Computed values

Calculations on PbSrHfSnO6 (Pmmm) with MACE-MPA-0 (machine-learned potential) yield a frequency of the lowest Γ-point optical mode (negative values denote imaginary frequencies) of -140.9 cm-1.

Calculations on orthorhombic iron ditelluride (+2% axial strain in the [010] direction) with GGA-PBE yield a frequency of the lowest Γ-point optical mode (negative values denote imaginary frequencies) of 109.3 cm-1.

With r²SCAN, we obtain for trigonal In$_3$AlGa$_2$N$_6$ (P31m) a frequency of the lowest Γ-point optical mode (negative values denote imaginary frequencies) of 117.2 cm-1.

Calculations on trigonal GaAl$_2$BN$_4$ (P3m1) with GGA-PBEsol yield a frequency of the lowest Γ-point optical mode (negative values denote imaginary frequencies) of 132.3 cm-1.

With MACE-MPA-0 (machine-learned potential), we obtain for Pt2Si3 (P63/mmc) a frequency of the lowest Γ-point optical mode (negative values denote imaginary frequencies) of 38.29 cm-1.

With GGA-PBE, we obtain for hexagonal BSbO$_4$ (P6$_4$22) a frequency of the lowest Γ-point optical mode (negative values denote imaginary frequencies) of -144.2 cm-1, an average ε$_∞$ of 3.507, an isotropically averaged refractive index n(λ → ∞) of 1.873 and an optical anisotropy Δn (n$_e$ − n$_o$) of 0.086.

With GGA-PBEsol, we obtain for hexagonal zinc selenide (+0.5% axial strain in the [0001] direction) a frequency of the lowest Γ-point optical mode (negative values denote imaginary frequencies) of 51.90 cm-1.

With TPSS, we obtain for wurtzite GaN (P63mc) a frequency of the lowest Γ-point optical mode (negative values denote imaginary frequencies) of 126.2 cm-1.